DFT results

Task: estimate the r2SCAN+rVV10 result for the stannite-type SnCdCu2Te4 (001) surface (terminated by half a plane of Cu over 2 Te).
Answer: surface energy γ 0.41 J/m²

Task: estimate the r2SCAN+rVV10 result for the orthorhombic Bi2ZnK4 (010) surface in C2221 (terminated by half a plane of K over K2Zn).
Answer: change in distance of the outermost K atoms from the slab midplane on relaxation -0.32 Å